Calculated properties

1. TiCu₂, (001) surface slab, about 9 Å thick (on the ordered crystal's own axes): optB88-vdW N(E) within ~0.2 eV of EF 0.727 states/eV per atom
2. ZrWTi₂C₄ (space group R-3m, no. 166), (11-20) surface plane, 4.7 Å film: DFT (PBEsol) specific surface energy 3.55 J m-2
3. SrLa (space group P-6m2): DFT (PBEsol) N(E) within ~0.2 eV of EF 1.708 states/eV per atom, mean Fermi speed 2.293 10⁵ m/s
4. 1T'-MoTe₂: PBE+D3(BJ) mean interlayer d-spacing 6.622 angstrom